Crystal & Space group & Functional & Formation energy per atom [eV/atom] & expt. \\
\hline
tetragonal LiSb2Tl & P4/mmm, No. 123 & r2SCAN+rVV10 & -0.20 & - \\
LiVIrIn & F-43m & r2SCAN meta-GGA & -0.36 & - \\
orthorhombic tin dibromide & Pnna, No. 52 & r2SCAN+rVV10 & -0.75 & SnBr2 (orthorhombic, Pnma): formation enthalpy -268 kJ/mol \\
rhombohedral BaSi8 & R-3m, No. 166 & r2SCAN meta-GGA & -0.07 & - \\
cubic Al2MgSe4 & Fd-3m, No. 227 & r2SCAN+rVV10 & -1.12 & - \\
rhombohedral BiBr3Li2Se & R3m, No. 160 & r2SCAN+D4 & -1.24 & - \\
orthorhombic GaGe2PtSr2 & Imm2, No. 44 & r2SCAN+rVV10 & -0.77 & - \\
cubic OsSTi & F-43m, No. 216 & r2SCAN meta-GGA & -0.34 & - \\
Ba2SrUO6 & R-3 & r2SCAN+rVV10 & -3.39 & Ba2SrUO6 (perovskite type): formation enthalpy -3257.3 kJ/mol (298.15 K, solution calorimetry) \\
K5CdP2 & P-3m1 & r2SCAN meta-GGA & -0.38 & - \\
monoclinic CCa2F2N2 & P21/m, No. 11 & HSE06 hybrid DFT & -2.22 & - \\
tetragonal caesium lead fluoride & P4mm, No. 99 & r2SCAN+rVV10 & -2.73 & - \\
tetragonal AtOSm & P4/nmm, No. 129 & r2SCAN+rVV10 & -2.90 & - \\
cubic CrMoO6Sr2 & Fm-3m, No. 225 & r2SCAN meta-GGA & -2.77 & - \\
tetragonal Au4La & I4/mmm, No. 139 & r2SCAN meta-GGA & -0.63 & - \\
KAuZn & P4/nmm & r2SCAN meta-GGA & -0.26 & - \\
tetragonal CaI6In4 & P4/mnc, No. 128 & r2SCAN+rVV10 & -0.86 & - \\
tetragonal HfSbTe & P4/nmm, No. 129 & r2SCAN meta-GGA & -0.52 & - \\
trigonal Bi2H2INa & P-3m1, No. 164 & r2SCAN meta-GGA & -0.10 & - \\
Ba3GeS4 & R3m & r2SCAN meta-GGA & -1.90 & - \\
orthorhombic cadmium tin diphosphide & Pmc21, No. 26 & DFT-LDA & -0.07 & CdSnP2 (I-42d): formation enthalpy -89.8 kJ/mol \\
Rh2Th3B2N3 & I4/mmm & r2SCAN meta-GGA & -1.33 & - \\
rhombohedral AuBa2Rh3 & R-3m, No. 166 & r2SCAN+rVV10 & -0.34 & - \\
orthorhombic Cu4PtZn2 & Immm, No. 71 & DFT (PBEsol) & -0.19 & - \\